Calculated properties

- Sn4SSe2Te (space group #10): DFT-LDA (remark: without LO-TO splitting) highest phonon wavenumber at q = 0 (without LO–TO splitting) 161 cm⁻¹
- Ag4CuSi (space group #123): r²SCAN+SOC ΔHf 0.31 eV per atom
- ZnInGaZrN4 (space group #6): DFT (r2SCAN) lowest optical phonon frequency at Γ (imaginary shown as negative) 99.09 cm⁻¹
- Sn4TiS4Se6 (space group #156): SevenNet-l3i5+D3(BJ) (machine-learned potential) (remark: without LO-TO splitting) highest phonon wavenumber at q = 0 (without LO–TO splitting) 318 cm⁻¹
- Ca2RhPt3 (space group #166): hybrid DFT (HSE06) ΔHf -0.91 eV per atom
- BaLaAu4 (space group Cmmm): r²SCAN+D3(BJ)-ATM DOS within ~0.4 eV of EF 0.562 states/eV per atom
- La2TeSeH2 (space group #187): DFT (PBEsol) mean atomic volume 20.5 Å³ per atom
- Pd2AgAl (space group P4/mmm): DFT (PBEsol) (remark: without LO-TO splitting) highest phonon wavenumber at q = 0 (without LO–TO splitting) 330 cm⁻¹